compound, space group, system, method, remark, total spin moment per cell [μ_B], maximum atom-resolved spin moment [μ_B]
SnPd5Se2, -, "substitutional Mn on the Pd site (10-fold site) in a sheet, 1 of 20 replaced", PBEsol, "doubtful: the moment doesn't fit the electron count, so bands are partly filled on this k-mesh", 2.825, 3.193
trigonal ZnBe2BaB2O6F2, P-3, "substitutional N on the O site, N doping level: 16.7%", N12, -, 1, 0.612